Formula & Symmetry & Case & Theory & Remark & Result \\
\hline
EuHg3 & P63/mmc & (0001) surface, 5.0 Å film & MGGAC & not the ground state; doubtful & magnetization M 1.86 μ_B/atom \\
Ta$_3$W$_2$Mo$_2$(010) surface & P$\bar{1}$, no. 2 & 6.0 Å film & HSE06 & doubtful: it includes the strain energy of another functional's geometry & surface energy σ 3.79 J/m² \\